Computed values

cubic Ir$_7$Er$_4$Ge$_6$ (111) [Im$\bar{3}$m] | DFT (r2SCAN) | surface energy: 1.78 J/m2
tetragonal TaSr$_2$O$_4$ (001) [I4/mmm] | DFT (r2SCAN) | surface energy: 0.36 J/m2
monoclinic MgCu$_2$Cs$_2$I$_3$Br$_3$ (10$\bar{1}$) [P2$_1$/m] | r2SCAN+rVV10 | surface energy: 0.16 J/m2
BaSi2O2N2 [P21/c], (010) surface | DFT (r2SCAN) | surface energy: 0.72 J/m2
Na8Ta9N18 [C2/m], (31-2) surface | DFT (r2SCAN) | surface energy: 0.73 J/m2
tetragonal Ru$_4$WSc$_3$ (111) [P4/mmm] | DFT (r2SCAN) | surface energy: 2.53 J/m2
orthorhombic NbNa$_3$Se$_4$ (100) [Fdd2] | r2SCAN+rVV10 | surface energy: 0.35 J/m2
chalcopyrite BeSnAs2 [I-42d], (116) surface | DFT (r2SCAN) | surface energy: 0.90 J/m2
Cu3Au-type InPt$_3$ (211) | DFT (r2SCAN) | surface energy: 1.65 J/m2
CuBe4AlO6 [R-3m], (01-12) surface | r2SCAN+U | surface energy: 1.41 J/m2
orthorhombic IrZr (010) [Cmcm] | DFT (r2SCAN) | surface energy: 1.80 J/m2
orthorhombic RhRu$_2$Ge$_3$ (010) [P2$_1$2$_1$2$_1$] | DFT (r2SCAN) | surface energy: 1.44 J/m2
orthorhombic BeZnSe$_2$ (190) [Pmn2$_1$] | DFT (r2SCAN) | surface energy: 0.40 J/m2
rhombohedral ordered Ge$_{0.5}$Si$_{0.5}$ (11$\bar{2}$6) [R$\bar{3}$m] | DFT (r2SCAN) | surface energy: 1.27 J/m2
monoclinic Ni$_2$Sr$_2$GeP (110) [P2$_1$], no spin | DFT (r2SCAN) | surface energy: 0.98 J/m2
monoclinic FeSb$_8$B$_7$F$_{64}$ (111) [Cm] | r2SCAN+rVV10 | surface energy: 0.16 J/m2
rhombohedral Sn$_2$O$_3$ (0001) [R$\bar{3}$] | DFT (r2SCAN) | surface energy: 0.03 J/m2
tetragonal Zn$_3$Ni$_4$Te (001) [P4/nmm] | DFT (r2SCAN) | surface energy: 0.09 J/m2
YSc2 [P6/mmm], (10-11) surface | DFT (r2SCAN) | surface energy: 1.12 J/m2
monoclinic RhLa$_3$C$_4$ (001) [C2/m] | DFT (r2SCAN) | surface energy: 1.01 J/m2
triclinic V$_4$NbMg$_4$P$_{15}$O$_{48}$ (1$\bar{1}$0) [P1] | r2SCAN+U (remark: may be polar) | surface energy: 0.96 J/m2
CrVN2 [P63/mmc], (10-13) surface | DFT (r2SCAN) | surface energy: 2.64 J/m2
orthorhombic Ga$_2$Ag$_4$Mg$_5$ (110) [Pbam] | DFT (r2SCAN) | surface energy: 0.88 J/m2
rhombohedral BiCa$_4$O$_6$ (10$\bar{1}$1) [R3] | r2SCAN+rVV10 (remark: may be polar) | surface energy: 0.78 J/m2
monoclinic Ga$_2$Mg$_2$Cu$_2$Cs$_4$Se$_5$S$_3$ (100) [C2] | DFT (r2SCAN) | surface energy: 0.29 J/m2
HgSi2O4 [P3m1], (11-20) surface | DFT (r2SCAN) (remark: perhaps lowered by a distortion) | surface energy: 1.56 J/m2
EuHg7Zn8Se8S8 [R3m], (01-18) surface | DFT (r2SCAN) | surface energy: 0.34 J/m2
monoclinic Ba$_{10}$As$_2$Se$_7$ (010) [P2$_1$/c] | DFT (r2SCAN) (remark: may be polar) | surface energy: 0.56 J/m2
tetragonal TaTi$_4$Ge$_3$ (101) [I4/mcm] | DFT (r2SCAN) | surface energy: 1.89 J/m2
monoclinic Pd$_7$Se$_2$ (113) [P2$_1$/c] | DFT (r2SCAN) | surface energy: 0.99 J/m2
monoclinic ordered Hf$_{0.5}$Ti$_{0.5}$O$_2$ (010) [P2/c] | r2SCAN+U | surface energy: 1.38 J/m2
hexagonal Hf$_3$Te$_4$ (21$\bar{3}$0) [P6$_3$/m] | r2SCAN+rVV10 | surface energy: 0.85 J/m2